Formula; Case; Theory; Equilibrium length of the product's newly created C-Ga bond [Å]; Equilibrium length of the product's newly created H-N bond [Å]
clean GaN(11-20) slab; "reaction C3H8(g) → CH(CH3)2* + H* (dissociative adsorption; CH(CH3)2 goes to the Ga atom and H to the N atom) at two bonded surface atoms (bare Ga and bare N), computational cell spanning 1.14 nm^2"; r2SCAN+rVV10; 1.99; 1.02